Computed values

HISS run on single oxygen vacancy near the interface between (100)-oriented orthorhombic Hf0.5Zr0.5O2 and the amorphous SiO2 beneath it, 1.9 Å deep in a-SiO2, measured from interface 1 (remark: one site in one model; a metastable level in HSE06; the same calculation in HSE06 missed its lab check) finished: transition level above valence band of orthorhombic Hf0.5Zr0.5O2 (+1/0) = 1.84 eV
hybrid DFT (HSE06) run on V_O with NH added near the interface of o-Hf0.5Zr0.5O2(100) on a-Al2O3, 0.7 Å deep in a-Al2O3, measured from interface 1 (remark: one site in one model; this method missed its lab check) finished: transition level above valence band of orthorhombic Hf0.5Zr0.5O2 (+2/+1) = 1.86 eV, transition level above valence band of orthorhombic Hf0.5Zr0.5O2 (+1/0) = 1.97 eV